First-principles data

aluminium nitride (AlN), beryllium–calcium complex (Be_Al–Ca_Al), charge -1, spin 1/2, about C1 symmetry, nucleus: N with 1 Be at 1.80 Å and 3 Al at 1.88 to 1.89 Å, 2.62 Å from the atom with the most spin / DFT-HSE06 / isotropic hyperfine parameter A_iso of ¹⁴N 15.1 MHz / ¹⁴N dipolar HFCC A_dip (A∥ = A_iso + 2A_dip) 5.87 MHz / ¹⁴N NQCC 0.54 MHz / asymmetry parameter η 0.24 / atomic spin population (Voronoi partitioning) 0.109 electrons / spin-up minus spin-down s occupation in the atom's PAW sphere 0.007 electrons
reaction AlH(dmap)* → Al(dmap)* + H* on Al/Cu-terminated η2-CuAl(001) (axes b < c < a), dmap: 1-dimethylamino-2-propoxide / harmonic transition-state theory on rev-vdW-DF2 (remark: this method missed its lab check on barriers) / log10 of the forward rate constant in s⁻¹ at 200 °C 6.4 / log10 of the forward rate constant in s⁻¹ at 300 °C 7.6 / log10 of the forward rate constant in s⁻¹ at 400 °C 8.4 / log10 of the site-normalized backward rate constant in s⁻¹ at unit coverages, 300 °C 9.7
TaN (space group P-62m), Na migration by the interstitial mechanism / PBEsol on r²SCAN geometries (remark: not checked against measurements; may not be converged with the cell's size) / formation energy of the highest transition state for Na migration, referenced to bulk Na 11.26 eV
interstitial H near the Al2O3/Ge(001) interface, 4.6 Å into the amorphous Al2O3 from interface 1, the upper (001) face of Ge against Al2O3, bonded to 1 O at charge +1, bonded to 2 Al at charge -1, Fermi level at the VBM of Ge, against H2 molecules / HISS (remark: one site in one model; not checked against measurements) / E^f (q = -1) 3.08 eV
interstitial H in non-crystalline In-Mg oxide of metal ratio In:Mg = 5:1, independent structural model 1 with 145 atoms / DFT-HSE06 (remark: a learned potential made the glass; not checked against measurements; the RPA puts such levels lower in energy) / thermodynamic transition level (+1/-1) below E_C (most favorable site per charge state, only hydride configurations at q = -1) -1.21 eV / defect level +1/-1 below E_C (positive = below the CBM), with each charge state at its minimum-energy site -0.97 eV
monoclinic zirconium oxide, carbon–titanium complex (C_O–Ti_Zr), charge +1, spin 1/2, on the O site with 3 Zr at a mean 2.09 Å, about C1 symmetry, nucleus: Zr with 6 O at 2.04 to 2.28 Å and 1 C at 2.39 Å, 2.39 Å from the atom with the most spin / DFT-HSE06 (remark: hardly checked against measurements for such a metal; this charge is never the stable one; the isotropic part is numerically unsure by about 3 MHz; the isotropic part lacks core polarization) / zirconium-91 principal hyperfine coupling (smallest in magnitude) -9.62 MHz / ⁹¹Zr principal hyperfine coupling constant of intermediate magnitude -10.1 MHz / largest-magnitude principal value of the ⁹¹Zr hyperfine tensor -17.9 MHz
hydroxylated m-HfO2(-111) slab carrying 2.3 terminal OH and 2.3 bridging OH groups per square nanometre, reaction O-H* + Si2H6 → O-SiH3* + SiH4 (first ligand exchange), 1.31 nm² supercell / r²SCAN+rVV10 / highest occupied level of the slab relative to the vacuum level before the reaction -7.02 eV / lowest unoccupied energy level of the starting slab with respect to vacuum -2.18 eV / position of the slab's highest filled level on the vacuum scale following the reaction and release of any volatile product -7.12 eV / post-reaction slab LUMO (vs. vacuum, any volatile product removed) -2.30 eV
elemental silicon (Si), indium–platinum complex (In_Si–Pt_Si), charge 0, spin 1/2, about Cs symmetry, nucleus: Pt with 3 Si at 2.32 to 2.34 Å and 1 In at 2.63 Å, part of the defect, 2.34 Å from the atom with the most spin / r²SCAN on HSE06 geometries (remark: transition-metal guests' couplings missed their lab check; the orbital term is left out, and may be large; in a test radical the isotropic part was over 25% off the all-electron value) / ¹⁹⁵Pt dipolar hyperfine constant A_dip (A_∥ = A_iso + 2A_dip) 242 MHz
Ga substituting for As near the pseudomorphic In0.5Ga0.5As/InP(001) interface, in the In0.5Ga0.5As, 3.8 Å away from interface 1, site bonded to 2 gallium and 2 indium atoms / HISS (remark: one site in one model; the same calculation in HSE06 missed its lab check) / thermodynamic charge transition level ε(+1/0) referenced to the In0.5Ga0.5As valence band maximum 0.06 eV / thermodynamic charge transition level ε(0/-1) referenced to the In0.5Ga0.5As valence band maximum 0.53 eV
amorphous SiO2 with 4.1 OH per nm², band of the bend of OH bonded to Si (the 3rd highest in wavenumber of 3 such; one mode per cell) at the reacting site before the step O-H* + O-Si(nPr)Cl2* → (O)2Si(nPr)Cl* + HCl (earlier: Si(nPr)Cl3 binds at O-H and loses Cl as HCl), 1.5 nm² cell / r²SCAN+rVV10 (remark: such values missed their lab check in r2SCAN+rVV10; one small patch, and a learned potential made the glass) / ω_harm 886 cm-1
bare molybdenum (110) substrate, band of the C-C stretch of C bonded to three C and Ru (mixed with the antisymmetric deformation of CH3 bonded to C; one mode per cell) at the reacting site after the step Ru(dmbd)(CO)3 → Ru(dmbd)(CO)2* + CO* (dmbd = 2,3-dimethylbutadiene), cell area 1.1 nm² / DFT-PBEsol (remark: not checked against measurements; the product may have lower forms) / I_IR per cell (E ⊥ surface) 3.0 km/mol
amorphous Al2O3 capped with amorphous ZrO2, O atom (bonded to 2 Al at 1.73 to 1.76 Å with an angle of 115°; 3.3 Å from the defect's centre; 4.7 Å into the amorphous Al2O3 from the other interface) at an O vacancy (charge 0; 5.2 Å into the amorphous Al2O3 from the interface) in a stack / PBEsol ΔSCF on HSE06 geometries (remark: atoms' shifts narrowly missed their lab check; one small model of the interface) / O 1s core-level shift (CLS) referenced to the same atom in the defect-free cell -0.06 eV / initial-state part of the defect-induced O 1s BE shift (same atom, with vs. without the defect) -0.01 eV / core-hole screening contribution to the O 1s shift with respect to the same atom in the absence of the defect -0.05 eV
an extra Sn atom in organosilicate glass (SiCOH) with one methyl group to three Si, charge 0, mean over cells' lowest sites / PBEsol on r²SCAN geometries (remark: not checked against measurements; the glass is a bond-switching model) / formation energy in the Sn-rich limit (bulk Sn reference) 2.41 eV / dissolution energy with respect to a free Sn atom -1.16 eV
diffusion of O along the Σ9 (221)[1-10] symmetric tilt grain boundary of fcc Ir / RPBE (remark: the same calculation in r2SCAN missed its lab check) / E_m(O_i) along [1-10] 0.23 eV / E_m(O_i) along [11-4] 1.84 eV
HfF4(100) slab, ligand transfer F* + Al(C2H5)3 → C2H5* + AlF(C2H5)2, which hands C2H5 to a top Hf atom (originally bonded to 6 F), 1.52 nm² surface cell / r²SCAN+rVV10 / zero-point energy contribution to the activation energy from the adsorbed state -0.03 eV / ZPVE correction to the saddle-point energy relative to isolated reactants 0.01 eV / zero-point vibrational energy correction to the adsorption energy before reaction 0.04 eV / ZPE(separated products) − ZPE(separated reactants) -0.02 eV
Si diffusion along the Σ7 (21-30)[0001] symmetric tilt grain boundary in hcp Ru / RPBE (remark: the same calculation in r2SCAN missed its lab check; may depend on the cell's width) / barrier to silicon migration by an interstitial or interstitialcy mechanism along [4-510] 3.25 eV
alpha-quartz GeO2 (space group P3121), Si on Ge's site next to Y on Ge's site, charge 0, spin 1/2, about C1 symmetry, nucleus: O with 1 Ge at 1.80 Å and 1 Y at 2.48 Å, with the most spin / DD-PBE0 on HSE06 geometries (remark: a lower, rearranged state exists) / isotropic ¹⁷O hyperfine constant A_iso -51.5 MHz / uniaxial hyperfine constant b of the oxygen-17 nucleus (A∥ = a + 2b) -138 MHz / ¹⁷O C_Q -14.7 MHz / atomic spin population (Voronoi partitioning) 0.952 electrons
hexagonal hafnium metal (Hf) (space group P63/mmc, hexagonal), migration of the nickel interstitial / optB86b-vdW on r²SCAN geometries (remark: the same calculation in r2SCAN missed its lab check; a lower path may be missing) / height of the highest saddle point above the substitutional configuration of the diffusing atom 1.12 eV
bare W(110) slab, Ru atom (bonded to 7 C, and to 3 W of the surface) of intact adsorbed (2,4-dimethylpentadienyl)(ethylcyclopentadienyl)ruthenium, adsorbate coverage of 0.88 per nm² / PBEsol ΔSCF on r²SCAN+rVV10 geometries (remark: not checked against measurements; partly dissociated, with a bond stretched by over 18%; less sure for a transition metal in a compound) / core-level Ru 3d5/2 binding-energy shift (relative to Ru bonded to 10 C in gaseous Ru(EtCp)(dmpd), after adding the adsorbate-free surface's work function) -0.69 eV
3C-SiC:Tl (F-43m, [Tl] = 1.5×10²¹ cm⁻³, 3.12% of Si sites), periodically doped with neutral impurities, r2SCAN cell parameters from before doping, excluding SOC / HSE06 on r²SCAN geometries (remark: not checked against measurements; its carriers are neither clearly free nor bound; the valence band edge is ill-defined) / computed mean energy of the in-gap dopant band (majority spin, VBM = 0) 0.08 eV / computed lowest energy of the dopant-induced majority-spin band in the gap, referenced to the top of the valence band -0.12 eV / computed top of the spin-up (majority) in-gap impurity band, referenced to the valence band top 0.19 eV / occupancy of the majority-spin in-gap impurity band 100 % / Tl-projected weight of the in-gap impurity band (majority spin) 12 % / degree of localisation of the majority-spin in-gap impurity band on the atoms neighbouring Tl 29 %
amorphous In-Zn-O with In:Zn = 1:5, In atom (with a share of the trapped electrons; neighbours O at 2.16, 2.17 and 2.21 Å; nearest metal Zn at 2.77 Å; 1.7 Å from the defect) at an O vacancy (charge 0; the missing O was bonded to 2 In and 2 Zn; nearest metals In at 1.7 Å, Zn at 1.9 Å, Zn at 2.1 Å, In at 2.9 Å and Zn at 3.2 Å) / DFT-r2SCAN (remark: not checked against measurements; a learned potential made the glass; it may ionize in a larger cell; with the core hole its sign may differ) / In 1s binding energy shift without final-state effects, relative to the In average in the defect-free film 0.36 eV / In 1s BE shift (initial state only, same atom, defective minus pristine) -0.03 eV
4H-carborundum, boron–magnesium complex (B_Si–Mg_Si), lowest-energy configuration for each charge state / DFT-HSE06 (remark: the spin is unsure; not checked against measurements) / Fermi level above E_V at which the stable charge state changes between -1 and -2, for a hydrostatic volume change of -1.5% 1.137 eV / Fermi level above E_V at which the stable charge state changes between -1 and -2, for a hydrostatic volume change of +1.5% 1.117 eV / (-1/-2) charge transition level above the VBM at -2% biaxial strain in the (001) plane 1.140 eV / (-1/-2) charge transition level above the VBM at +2% biaxial strain in the (001) plane 0.981 eV / (-1/-2) charge transition level above the VBM at -1% strain under uniaxial stress along [100], most favorable defect orientation 1.089 eV / (-1/-2) charge transition level above the VBM at +1% strain under uniaxial stress along [100], most favorable defect orientation 1.077 eV
amorphous In-Ga-O with In:Ga = 1:5, O atom (bonded to 3 Ga; 3.02 Å from the defect) at an O vacancy (charge 0; the missing O was bonded to 3 Ga; nearest metals Ga at 1.4 Å, Ga at 1.6 Å, Ga at 2.8 Å, Ga at 3.2 Å and Ga at 3.4 Å) / LAK on r²SCAN geometries (remark: such values missed their lab check; a learned potential made the glass) / ¹⁷O QCC (C_Q) 4.59 MHz
Ti5Si3 (space group P63/mcm), Sb on Si's site, rich limits set by the pure elements or spontaneous vacancies, ignoring other compounds / PBEsol on r²SCAN geometries (remark: not checked against measurements) / solution energy of Sb under Ti-rich conditions, relative to bulk Sb -1.28 eV / solution energy of Sb under Si-rich conditions, relative to bulk Sb 0.96 eV
hexagonal La2O3 (space group P-3m1), Cr on La's site, charge 0, spin 3/2, about Cs symmetry, nucleus: La with 7 O at 2.36 to 2.80 Å, 3.97 Å from the atom with the most spin, mean of 2 alike / DFT-HSE06 (remark: hardly checked against measurements for such a metal; the isotropic part lacks core polarization) / principal ¹³⁹La hyperfine coupling of smallest magnitude 4.16 MHz / intermediate-magnitude principal value of the ¹³⁹La hyperfine tensor 4.39 MHz / principal ¹³⁹La hyperfine coupling of largest magnitude 5.64 MHz
amorphous In-Ga-Zn oxide (In:Ga:Zn = 1:1:2), Zn atom (bonded to 4 O; to 5 O without the defect; 2.95 Å from the defect) at interstitial H (charge -1; as H on metal; nearest metals Ga at 1.7 Å, In at 1.9 Å, Zn at 2.8 Å, Zn at 2.9 Å and Zn at 3.2 Å) / LAK on r²SCAN geometries (remark: such values missed their lab check; a learned potential made the glass; usually not the lowest form at this charge) / ⁶⁷Zn C_Q 31.8 MHz
H-doped cubic SrTiO3 (Pm-3m) with 2.08% of the O sites substituted (1.0×10²¹ cm⁻³), periodically doped with neutral impurities, r2SCAN cell parameters from before doping, excluding SOC / LAK on r²SCAN geometries (remark: the same calculation in HSE06 missed its lab check) / electron optical mass (pristine host, rigid-band model, same carrier concentration) 0.769 m_e / bare plasma frequency ω_p of the pristine host under rigid-band n-type doping to the same carrier density 1.37 eV
HfO2/SiO2 (IL)/Si(110), Hf atom (bonded to 6 O at 1.89 to 2.72 Å; 5.2 Å from the defect's centre; 2.2 Å into the amorphous HfO2 from the SiO2/HfO2 interface nearest the channel's lower face) at interstitial H (charge -1; 3.7 Å into the amorphous HfO2 from the SiO2/HfO2 interface nearest the channel's lower face) in a stack / PBEsol ΔSCF on HSE06 geometries (remark: atoms' shifts narrowly missed their lab check; one small model of the interface; includes a wider rearrangement of the stack; without the defect, a final state kept from drawing electrons into an empty level; a final state kept from drawing electrons into an empty level; the frozen core made Hf's shifts 21% too large in test molecules) / Hf 4f core-level shift (CLS) referenced to the same atom in the defect-free cell 0.16 eV / initial-state part of the defect-induced Hf 4f BE shift (same atom, with vs. without the defect) 0.19 eV / core-hole screening contribution to the Hf 4f shift with respect to the same atom in the absence of the defect -0.03 eV
fluorinated monoclinic ZrO2(-111), with 18.0 F per nm², reaction Zr* + CO(g) → Zr(CO)* at a top Zr atom (originally bonded to 6 F; already out on the surface, 6.4 Å from its lattice site), in a rebuilt form of the surface, 1.33 nm² cell / ωB97M-V//r²SCAN+rVV10 (remark: not checked against measurements; a state may be metastable; the surface has many rebuilt forms, and lower ones may exist; the surface is metastable, as it has a lower form) / ΔE of ligand uptake -0.57 eV
low-density a-InGaZnO4 model with ρ = 4.75 g·cm⁻³, O atom (of a hydroxyl; neighbours Ga at 1.96 Å (which has 4 O), In at 2.20 Å (6 O), In at 2.49 Å (6 O); H at 0.982 Å; 0.98 Å from the defect) at interstitial H (charge +1; as a hydroxyl; nearest metals Zn at 2.4 Å, Ga at 2.5 Å, Ga at 2.6 Å, In at 2.8 Å and In at 3.0 Å) / r²SCAN with half a core hole (remark: such values missed their lab check; a learned potential made the glass; includes a lasting rearrangement of the glass) / O K-edge onset energy relative to that of the same atom in the defect-free cell 2.01 eV / O K-edge XAS centroid shift vs. the same atom in the defect-free structure 1.69 eV
Mo(110)–monoclinic HfO2(010)–Mo(110) junction with O added at an areal density of 5.6 nm⁻², O atom (bonded to 1 Hf at 1.97 Å and 2 Mo at 2.03 to 2.09 Å; 3.4 Å from the defect's centre; 1.3 Å outside the electrode's outer plane) at Y on Hf's site (3.0 Å into the monoclinic HfO2(010) from the electrode's outer plane) in a stack / PBEsol ΔSCF on r²SCAN geometries (remark: atoms' shifts narrowly missed their lab check; one small model of the interface; atoms move off their sites; the shift's zero is unsure by a few tenths of an eV) / O 1s BE shift (zero at the mean line of defect-free monoclinic HfO2(010), 3–5.5 Å from the metal) -0.11 eV / initial-state component of the O 1s CLS vs. the mean line in pristine m-HfO2(010) at 3–5.5 Å from the metal 0.59 eV / final-state (screening) component of the O 1s binding-energy shift with respect to the mean peak position 3–5.5 Å from the metal in monoclinic HfO2(010) without the defect -0.70 eV
adsorbate-free Al(111) surface, ordered monolayer of the alkyne C6H10 (R-C≡CH → RCC* + ½ H2, R = butyl) / rev-vdW-DF2 (remark: not checked against measurements; a thicker slab binds a little more weakly; a small difference, which magnifies errors) / differential reaction energy per molecule from 3.63 to 4.15 molecules/nm² (negative = favorable) -0.7 eV / differential reaction energy per molecule from 4.15 to 4.84 molecules/nm² (negative = favorable) -0.5 eV